Simulation summary

## HfNi8 [I4/mmm, no. 139], (100)-oriented surface, 7.6 Å thick layer
HSE results
magnetic moment per atom: 0.57 μ_B/atom

## Ru2CoAl2 [I4/mmm, no. 139]
HISS results
magnetic moment per atom: 0.58 μ_B/atom

## CsVS2 [C2/c, no. 15], (100)-oriented surface, 10.2 Å thick layer
r²SCAN results
magnetic moment per atom: 0.20 μ_B/atom

## CrAl2 [I41/amd, no. 141], (001)-oriented surface, 11.5 Å thick layer
HISS results
magnetic moment per atom: 1.22 μ_B/atom